r²SCAN gives a substitutional gold impurity at the carbon site (AuC) in 4H-SiC (2b site, CN = 4 (Si), d<sub>avg</sub> = 1.88 Å) (remark: the spin is unsure) an unpaired electron number in the q = +3 state of 0.0, an unpaired electron number in the q = +2 state of 1, an unpaired electron number in the q = 0 state of 1, a m<sub>loc</sub>(Au), q = +2, PAW-sphere projection of 0.14 μB and a m<sub>loc</sub>(Au), q = 0, PAW-sphere projection of 0.17 μB.